Cl segregant at the Σ11 (113)[1-10] STGB in fcc Au, solute swapped for an Au atom 2.5 Å from the plane of the boundary, one per 0.71 nm² of boundary area; r2SCAN meta-GGA (remark: this method missed its lab check); segregation energy from substitutional solution in bulk gold (negative when the solute is bound): -0.03 eV